First-principles data

1. a parallel bilayer of CdI2-type ZnBr2 on HfSe2 with its upper layer shifted 1/6 of the cell's long diagonal from AbC CaB stacking, sites lettered from the bottom, anions in capitals, strained to a common lattice, AbC AbC is at 1/3: r²SCAN+rVV10 (remark: not checked against measurements) interlayer sliding energy measured from the AbC AbC registry 40.64 meV per unit cell, interlayer separation measured between the facing planes of atoms 3.556 Å, change in electrostatic potential from the bottom vacuum to the top vacuum 93.9 mV